Compound; Symmetry; System; Method; Remark; Result
Li2Si2Sr; I4/mmm; -; DFT (PBE); -; lowest ω_opt(Γ) (< 0 if imaginary) 126.5 cm⁻¹
InGaS3; C2/m; -0.5% biaxial strain in the (001) plane; rev-vdW-DF2; doubtful; harmonic average of the effective mass of holes over crystal directions 1.123 m_e
CHfLi4O6; C2; -; r2SCAN meta-GGA; -; cell volume per atom 10.8 Å3/atom
ordered AsBrCl0.5I1.5; -; free-standing 2D crystal; PBEsol+D3; doubtful; electron affinity χ 3.83 eV